DFT results

Task: estimate the DFT-r2SCAN result for open-framework silicon (Si24) (+0.5% biaxial strain parallel to (010)).
Answer: strain energy 0.622 meV/atom and avg. in-plane stress (+ = tension) 0.906 GPa

Q: What does DFT (LDA) give for Mo4GaC2As (space group P-6m2) (remark: doubtful: it includes the strain energy of another functional's geometry)?
A: The heat of formation is -0.2 eV per atom.